Simulation summary

[PBE+D3] cubic LaB12 in Fm-3m, (001) facet, 7.6 Å thick film: electron work function = 4.74 eV
[DFT (LDA)] MnP-type CoP, (100) facet, 7.5 Å thick film: electron work function = 5.32 eV
[DFT-r2SCAN] alpha-Zr in P63/mmc, (0001) surface, 10.3 Å film: electron work function = 4.26 eV; vs observed: Zr (P63/mmc): work function = 3.96 eV (photoelectric)
[DFT-PBE] hexagonal TaPbSe2 in P-6m2, (11-20) facet, 5.2 Å thick film: electron work function = 4.40 eV
[DFT-PBE] Ti2HfCN2 in Imm2, (010) surface, 8.7 Å film: electron work function = 2.79 eV
[DFT-PBEsol] orthorhombic IrSn4 in Ccce, (001) facet, 6.3 Å thick film: electron work function = 4.21 eV
[DFT-PBEsol] rhombohedral ordered Ta0.5Nb0.5C in R-3m, (11-20) facet, 6.3 Å thick film: electron work function = 4.18 eV
[DFT-PBEsol] GeSb2Te4, Si_Sb (site 1 of 2) in a sheet, on 1 of 8 sublattice sites (remark: doubtful): electron work function = 5.00 eV
[r²SCAN+D3(BJ)-ATM] tetragonal TiAgAl2 in P4/mmm, (110) facet, 6.1 Å thick film: electron work function = 4.28 eV
[PBE+D3(BJ)] hexagonal NbS2 in P6_3mc, 2D slab, 4-layer slab: electron work function = 5.37 eV
[DFT-PBEsol] α-Bi, (11-20) facet, 4.6 Å thick film: electron work function = 3.94 eV; vs observed: Bi (R-3m): work function = 4.35 eV (polycrystal)
[DFT-PBE] Y2PtPdBi2 in R3m, (11-20) surface, 7.0 Å film (remark: doubtful): electron work function = 3.41 eV